Calculated properties

SiMe3Cl adsorbed on Si(111), with one H on each top Si atom, adsorbed without dissociation, 0.87/nm² by ωB97M-V//r2SCAN+rVV10 (remark: not checked against measurements) → electronic adsorption energy ΔE_ads, exothermic negative -0.35 eV
atomic F adsorbed on fluorinated α-Al2O3(1-102), with 8.2 terminal F and 8.2 bridging F per nm², coverage 0.82 per nm² by RPBE-D3//r2SCAN+rVV10 (remark: not checked against measurements; the gap nearly closes, so it's sensitive to the cell and method; the clean slab may have lower forms; the surface is metastable, as it has a lower form; a bond of the surface opens) → electronic adsorption energy ΔE_ads, exothermic negative -2.60 eV, E(adsorbate/surface) − E(surface) − ½E(F2) -1.62 eV